crystal; symmetry; case; theory; unit-cell parameter a [angstrom]; b-axis length [angstrom]; unit-cell parameter c [angstrom]; calculated density [g/cm3]; mean NN distance [angstrom]; minimum first-shell distance around Cu [angstrom]
CoNiCu2; Pmm2; -1% uniaxial strain along [100]; GGA-PBE; 2.489; 3.580; 10.16; 8.975; 2.469; 2.489